Calculated properties

formula  case  method  remark  result
Mo/TaN/Mo via interface, bcc (110) on both sides, with ≈15 Å of melt-quenched TaN  lowest-E of 3 small models, layers in order from the bottom up, parallel close-packed rows  r2SCAN  a learned potential made the glass  Bader charge of interlayer N, averaged over atoms -1.68 e; Bader charge of interlayer Ta, averaged over atoms 1.59 e
W/TaN/W via interface, bcc (110) on both sides, with ≈10 Å of melt-quenched TaN  lowest-E of 3 small models, layers in order from the bottom up, parallel close-packed rows  r2SCAN  a learned potential made the glass  Bader charge of interlayer N, averaged over atoms -1.69 e; Bader charge of interlayer Ta, averaged over atoms 1.56 e
two CsCl-type RuAl(110) electrodes joined by 3.2 N atoms per nm²  stack given from the bottom upwards, close-packed rows aligned  r2SCAN  an idealized interface; a lower structure may exist  Bader charge of interlayer N, averaged over atoms -1.76 e; shortest N-Al contact 1.84 Å; shortest N-Ru contact 2.08 Å
the bcc W(001) / 8.3 N atoms per nm² / bcc W(001) junction  listed from the bottom up, close-packed rows parallel  r2SCAN  an idealized interface  Bader charge of interlayer N, averaged over atoms -1.51 e; shortest N-W contact 1.91 Å